First-principles data

Compound; System; Method; Remark; Shortest W-Al distance [Å]; Shortest W-Cu distance [Å]; Bader charge of the W solute [e]; Expansion normal to the boundary, relative to the clean one [Å]
W substituting for Cu at the (101)[010] symmetric tilt grain boundary in θ-CuAl2; boundary loaded with 4.34 solute atoms per nm²; r²SCAN; "a lower structure of the clean boundary exists; the solute changed the boundary's structure"; 2.44; 2.69; -4.38; 0.49